Calculated properties

Q: What does HSE06 ΔSCF on r2SCAN geometries give for a Ga atom (neighbours O at 1.83, 1.87 and 1.88 Å; H at 1.60 Å; nearest metal Ga at 3.04 Å; 1.6 Å from the defect) at an O vacancy holding one H (charge -1; as H on metal; the missing O was bonded to 1 In, 1 Ga and 1 Zn; nearest metals Ga at 1.7 Å, In at 2.0 Å, Zn at 2.2 Å, Ga at 3.2 Å and Ga at 3.7 Å) in amorphous In-Ga-Zn oxide (In:Ga:Zn = 1:4:1) (remark: not checked against measurements; a learned potential made the glass; metals trap two of the electrons, and in HSE06 such forms are almost never as stable as charge +1; without the cell's charged background, about 0.2 eV higher per unit of positive charge)?
A: The core-electron binding energy shift ΔCEBE of Ga 2p from the Ga mean in the defect-free film is 0.22 eV.

Task: estimate the r2SCAN ΔSCF result for a Ga atom (with a share of the trapped electrons; neighbours O at 1.86, 1.87 and 1.92 Å; nearest metal Ga at 2.63 Å; 1.62 Å from the defect) at an O vacancy (charge 0; the missing O was bonded to 2 Ga and 1 Zn; nearest metals Ga at 1.5 Å, Ga at 1.6 Å, Zn at 2.3 Å, Zn at 3.3 Å and Ga at 3.6 Å) in amorphous gallium-zinc oxide (1:1 Ga:Zn) (remark: not checked against measurements; a learned potential made the glass).
Answer: core-electron binding energy shift ΔCEBE of Ga 2p from the Ga mean in the defect-free film -0.34 eV

Task: estimate the HSE06 ΔSCF on r2SCAN geometries result for a Ga atom (neighbours O at 1.87, 1.88, 1.94 and 2.08 Å; H at 1.71 Å; nearest metal Zn at 2.90 Å; 1.71 Å from the defect) at an O vacancy holding one H (charge -1; as H on metal; the missing O was bonded to 1 In and 2 Ga; nearest metals In at 1.8 Å, Ga at 1.8 Å, Ga at 2.4 Å, Zn at 2.8 Å and In at 2.9 Å) in amorphous indium gallium zinc oxide with an atomic ratio of In:Ga:Zn = 2:3:1 (remark: not checked against measurements; a learned potential made the glass; metals trap two of the electrons, and in HSE06 such forms are almost never as stable as charge +1; without the cell's charged background, about 0.2 eV higher per unit of positive charge).
Answer: core-electron binding energy shift ΔCEBE of Ga 2p from the Ga mean in the defect-free film -0.39 eV

Q: What does LAK ΔSCF on r2SCAN geometries give for a Ga atom (neighbours O at 1.82, 1.83 and 1.87 Å; H at 1.65 Å; nearest metal Ga at 3.07 Å; 1.65 Å from the defect) at interstitial H (charge -1; as H on metal; nearest metals Ga at 1.7 Å, In at 2.1 Å, Zn at 3.5 Å, Ga at 3.6 Å and Ga at 3.8 Å) in amorphous indium gallium zinc oxide with an atomic ratio of In:Ga:Zn = 1:2:1 (remark: not checked against measurements; a learned potential made the glass; usually not the lowest form at this charge; includes a lasting rearrangement of the glass; without the cell's charged background, about 0.2 eV higher per unit of positive charge)?
A: The core-electron binding energy shift ΔCEBE of Ga 2p from the Ga mean in the defect-free film is -0.32 eV.

Task: estimate the LAK ΔSCF on r2SCAN geometries result for a Ga atom (neighbours O at 1.83, 1.83 and 1.94 Å; H at 1.60 Å; nearest metal Zn at 2.80 Å; 1.6 Å from the defect) at an O vacancy holding one H (charge +1; as H on metal; the missing O was bonded to 2 Ga and 2 Zn; nearest metals Ga at 2.2 Å, Zn at 2.4 Å, Ga at 2.4 Å, Zn at 2.6 Å and Ga at 3.5 Å) in amorphous gallium-zinc oxide (2:1 Ga:Zn) (remark: not checked against measurements; a learned potential made the glass; without the cell's charged background, about 0.2 eV higher per unit of positive charge).
Answer: core-electron binding energy shift ΔCEBE of Ga 2p from the Ga mean in the defect-free film 0.00 eV

Task: estimate the LAK ΔSCF on r2SCAN geometries result for a Ga atom (with a share of the trapped electrons; neighbours O at 1.90, 1.90 and 1.91 Å; nearest metal In at 2.76 Å; 1.7 Å from the defect) at an O vacancy holding one H (charge -1; as H on metal; the missing O was bonded to 1 In and 2 Ga; nearest metals Ga at 1.7 Å, Ga at 1.9 Å, In at 1.9 Å, In at 3.2 Å and In at 3.3 Å) in amorphous indium-gallium oxide (2:1 In:Ga) (remark: not checked against measurements; a learned potential made the glass; it may ionize in a larger cell; metals trap two of the electrons, and in HSE06 such forms are almost never as stable as charge +1; without the cell's charged background, about 0.2 eV higher per unit of positive charge).
Answer: core-electron binding energy shift ΔCEBE of Ga 2p from the Ga mean in the defect-free film -0.59 eV

Task: estimate the r2SCAN ΔSCF result for the metal atom (of those within 4 Å) whose 1s level changes most at interstitial H (charge +1) in amorphous In-Ga-Zn oxide (In:Ga:Zn = 1:1:2) (remark: not checked against measurements; a learned potential made the glass; without the cell's charged background, about 0.2 eV higher per unit of positive charge; some sites include a lasting rearrangement of the glass).
Answer: Ga 2p core-level shift (CLS) averaged over 11 Ga sites and referenced to the mean Ga binding energy in the defect-free film 0.24 eV, Ga 2p BE shift vs. the defect-free film's Ga mean (lowest of 11 Ga sites) -0.22 eV, Ga 2p chemical shift with respect to the average Ga 2p binding energy in the defect-free film, highest of 11 sites where that atom is gallium 0.54 eV, In 3d core-level shift (CLS) averaged over 6 In sites and referenced to the mean In binding energy in the defect-free film 0.13 eV, In 3d BE shift vs. the defect-free film's In mean (lowest of 6 In sites) -0.29 eV and In 3d chemical shift with respect to the average In 3d binding energy in the defect-free film, highest of 6 sites where that atom is indium 0.42 eV

Task: estimate the r2SCAN ΔSCF on HSE06 geometries result for a Ga atom (bonded to 3 N at 1.87 to 1.89 Å; 0.0 Å from the defect's centre; 1.0 Å into the GaN from the interface) at a Ga dangling bond (backed by three N) (charge +1; 1.0 Å into the GaN from the interface) in a stack of (1-100) GaN capped with SiO2 (remark: atoms' shifts narrowly missed their lab check; one small model of the interface).
Answer: E_B(Ga 2p, with defect) − E_B(Ga 2p, same atom without defect) 1.91 eV

Q: What does HSE06 ΔSCF give for a Ga atom (bonded to 4 N at 1.84 to 1.96 Å; 1.8 Å from the defect's centre; 1.5 Å into the GaN from the interface at the N face (000-1) of GaN) at an N dangling bond (backed by three Ga) (charge -1; 0.9 Å into the GaN from the interface at the N face (000-1) of GaN) in a stack of Si3N4/GaN stack with interfaces on the polar GaN faces (remark: atoms' shifts narrowly missed their lab check; one small model of the interface)?
A: The E_B(Ga 2p, with defect) − E_B(Ga 2p, same atom without defect) is -0.99 eV.

Q: What does PBEsol ΔSCF on HSE06 geometries give for a Ga atom (bonded to 1 S at 2.28 Å and 3 As at 2.49 to 2.54 Å; bonded to the added S; 2.5 Å into the In0.5Ga0.5As from the interface) at an As dangling bond (backed by one As, one Ga and one In) with S in place of the As (charge -2; 1.0 Å into the In0.5Ga0.5As from the interface) in a stack of Al2O3 on As-terminated In0.5Ga0.5As(001) (remark: atoms' shifts narrowly missed their lab check; one small model of the interface; the alloy is an ordered stand-in; includes a wider rearrangement of the stack)?
A: The Ga 2p core-level shift relative to the mean binding energy inside defect-free In0.5Ga0.5As is -0.47 eV, the Ga 2p core-level shift in the initial-state approximation, relative to the average for atoms inside the In0.5Ga0.5As in the absence of the defect is -0.60 eV and the core-hole screening term in the gallium 2p photoemission shift from the mean line inside the In0.5Ga0.5As before the defect is introduced is 0.13 eV.

Q: What does r2SCAN ΔSCF give for a Hf_Al-Ga_Al pair in corundum (Al2O3) (charge -1, atom: Ga with 3 O at 1.93 Å, part of the defect) (remark: such values missed their lab check, which had only other elements)?
A: The Ga 2p BE shift referenced to the gallium-on-aluminum defect with charge 0 is -2.16 eV, the initial-state contribution to the Ga 2p core-level shift relative to substitutional Ga on the Al site in charge state 0 is -1.57 eV and the final-state relaxation contribution to the Ga 2p BE shift (reference: Ga on the Al sublattice at charge 0) is -0.59 eV.

Task: estimate the r2SCAN ΔSCF result for a Ga atom (neighbours O at 1.84, 1.85 and 1.88 Å; H at 1.66 Å; nearest metal Ga at 3.10 Å; 1.66 Å from the defect) at an O vacancy holding one H (charge +1; as H on metal; the missing O was bonded to 3 Ga; nearest metals Ga at 1.7 Å, Ga at 2.1 Å, Ga at 2.2 Å, Ga at 3.4 Å and Ga at 3.6 Å) in amorphous indium-gallium oxide (1:5 In:Ga) (remark: not checked against measurements; a learned potential made the glass; the structure isn't a minimum in HSE06; without the cell's charged background, about 0.2 eV higher per unit of positive charge).
Answer: core-electron binding energy shift ΔCEBE of Ga 2p from the Ga mean in the defect-free film 0.73 eV

Task: estimate the r2SCAN ΔSCF result for a Ga_i-Zn_Ga pair in monoclinic Ga2O3 (charge +2, on the Ga site with 4 O at 1.84 to 1.87 Å, atom: Ga with 4 O at 1.81 to 1.94 Å, part of the defect) (remark: such values missed their lab check, which had only other elements).
Answer: Ga 2p XPS chemical shift vs. the mean of all gallium sites in the defect-free crystal 1.17 eV, Ga 2p BE shift due to initial-state effects, relative to the pristine bulk value averaged over Ga sites 1.27 eV and final-state contribution to the Ga 2p core-level shift relative to the average over Ga sites in the perfect crystal -0.10 eV

Task: estimate the r2SCAN ΔSCF result for a Ga atom (neighbours O at 1.82, 1.87, 2.04 and 2.12 Å; H at 1.69 Å; nearest metal Zn at 2.72 Å; 1.67 Å from the defect) at an O vacancy holding one H (charge +1; as H on metal; the missing O was bonded to 2 In and 1 Ga; nearest metals Ga at 1.7 Å, In at 2.2 Å, In at 2.3 Å, Ga at 3.0 Å and Zn at 3.1 Å) in low-density non-crystalline InGaZnO4 (mass density 4.75 g/cm³) (remark: not checked against measurements; a learned potential made the glass; without the cell's charged background, about 0.2 eV higher per unit of positive charge).
Answer: core-electron binding energy shift ΔCEBE of Ga 2p from the Ga mean in the defect-free film -0.10 eV

Task: estimate the PBEsol ΔSCF on r2SCAN geometries result for a W_In-Ga_In pair in c-In2O3 (charge +3, on the In site with 6 O at 2.13 to 2.23 Å, atom: Ga with 5 O at 1.89 to 2.07 Å, part of the defect) (remark: such values missed their lab check, which had only other elements).
Answer: Ga 2p BE shift referenced to the gallium-on-indium defect with charge 0 1.09 eV

Task: estimate the HSE06 ΔSCF on r2SCAN geometries result for a Ga atom (neighbours O at 1.80, 1.81, 1.83 and 1.93 Å; nearest metal Ga at 2.82 Å; 2.68 Å from the defect) at an O vacancy (charge +2; the missing O was bonded to 2 Ga; nearest metals Ga at 1.9 Å, Ga at 2.7 Å, Ga at 2.8 Å, In at 2.8 Å and Ga at 3.1 Å) in amorphous In-Ga oxide (In:Ga = 1:2) (remark: not checked against measurements; a learned potential made the glass; without the cell's charged background, about 0.2 eV higher per unit of positive charge).
Answer: core-electron binding energy shift ΔCEBE of Ga 2p from the Ga mean in the defect-free film 0.04 eV

Task: estimate the LAK ΔSCF on r2SCAN geometries result for a Ga atom (neighbours O at 1.82, 1.83, 1.85 and 1.88 Å; nearest metal In at 3.04 Å) in amorphous indium gallium zinc oxide with an atomic ratio of In:Ga:Zn = 4:1:1 (defect-free, quenched sample 7) (remark: not checked against measurements; a learned potential made the glass).
Answer: core-electron binding energy shift ΔCEBE of Ga 2p from the Ga mean in the defect-free film -0.37 eV

Q: What does PBEsol ΔSCF on HSE06 geometries give for a Ga atom (bonded to 4 O at 1.79 to 1.92 Å; 2.3 Å from the defect's centre; 2.0 Å into the amorphous InGa3Zn2O8 from the interface) at an O vacancy with added 2 F (charge 0; 2.4 Å into the amorphous InGa3Zn2O8 from the interface) in a stack of HfO2 on InGa3Zn2O8 (both amorphous) (remark: atoms' shifts narrowly missed their lab check; one small model of the interface)?
A: The ΔE_B(Ga 2p) referenced to the average line position inside the a-InGa3Zn2O8 layer without the defect is -0.15 eV, the Ga 2p initial-state shift with respect to the average binding energy in the interior of the amorphous InGa3Zn2O8 without the defect is -0.15 eV and the final-state contribution to the Ga 2p core-level shift relative to the mean line inside defect-free amorphous InGa3Zn2O8 is 0.00 eV.

Q: What does HSE06 ΔSCF on r2SCAN geometries give for a Ga atom (with a share of the trapped electrons; neighbours O at 1.87, 1.99 and 2.01 Å; nearest metal Ga at 2.53 Å; 1.18 Å from the defect) at an O vacancy with one H 2.0 Å away (charge -1; as H on metal; the missing O was bonded to 3 Ga; the metals nearest to the vacant site are Ga at 1.2 Å, Ga at 1.5 Å, Ga at 2.9 Å, Ga at 3.3 Å and Ga at 3.5 Å) in amorphous gallium-zinc oxide (5:1 Ga:Zn) (remark: not checked against measurements; a learned potential made the glass; metals trap two of the electrons; includes a lasting rearrangement of the glass; without the cell's charged background, about 0.2 eV higher per unit of positive charge)?
A: The core-electron binding energy shift ΔCEBE of Ga 2p from the Ga mean in the defect-free film is -0.31 eV.

Task: estimate the HSE06 ΔSCF on r2SCAN geometries result for a V_Ga-S_As pair in CuAu-type In0.5Ga0.5As (In and Ga in alternate (001) planes (the real alloy is mostly random), charge -2, atom: Ga with 1 S at 2.35 Å and 3 As at 2.46 to 2.48 Å, 2.4 Å from the defect) (remark: such values missed their lab check, which had only other elements; one k-point can split like atoms by about 0.3 eV).
Answer: Ga 2p binding energy shift with respect to the pristine bulk -0.17 eV

Q: What does PBEsol ΔSCF on r2SCAN geometries give for a Li_Ga-As_N pair in wurtzite GaN (P6_3mc) (charge -2, atom: Ga with 3 N at 1.96 Å and 1 As at 2.26 Å, 2.3 Å from the defect) (remark: such values missed their lab check, which had only other elements)?
A: The Ga 2p binding energy shift with respect to the pristine bulk is -1.00 eV.

Task: estimate the PBEsol ΔSCF on HSE06 geometries result for a Ga atom (bonded to 3 O at 1.88 to 2.08 Å and 1 Ga at 2.61 Å; 1.5 Å from the defect's centre; 0.7 Å into the β-Ga2O3 from the interface) at an O vacancy (charge 0; 0.8 Å into the β-Ga2O3 from the interface) in a stack of β-Ga2O3(-201) capped with amorphous Al2O3 (remark: atoms' shifts narrowly missed their lab check; one small model of the interface; the glass has partly ordered).
Answer: E_B(Ga 2p, with defect) − E_B(Ga 2p, same atom without defect) -0.77 eV, initial-state contribution to the Ga 2p core-level shift relative to the same atom without the defect -0.11 eV and final-state contribution to the Ga 2p core-level shift relative to the same atom without the defect -0.66 eV

Task: estimate the HSE06 ΔSCF on r2SCAN geometries result for a metal with a share of the trapped electrons at an O vacancy (charge 0) in amorphous indium gallium zinc oxide with an atomic ratio of In:Ga:Zn = 5:1:3 (remark: not checked against measurements; a learned potential made the glass).
Answer: Ga 2p core-level shift (CLS) averaged over 5 Ga sites and referenced to the mean Ga binding energy in the defect-free film -0.38 eV, Ga 2p BE shift vs. the defect-free film's Ga mean (lowest of 5 Ga sites) -0.85 eV, Ga 2p chemical shift with respect to the average Ga 2p binding energy in the defect-free film, highest of 5 sites where that atom is gallium 0.00 eV and Ga 2p ΔBE spread (1σ over the 5 selected sites that are Ga) 0.38 eV

Task: estimate the HSE06 ΔSCF on r2SCAN geometries result for a Ga atom (neighbours O at 1.83, 1.84, 1.86 and 1.87 Å; nearest metal In at 3.21 Å) in amorphous indium gallium zinc oxide with an atomic ratio of In:Ga:Zn = 10:1:1 (defect-free, quenched sample 7) (remark: not checked against measurements; a learned potential made the glass).
Answer: core-electron binding energy shift ΔCEBE of Ga 2p from the Ga mean in the defect-free film -0.12 eV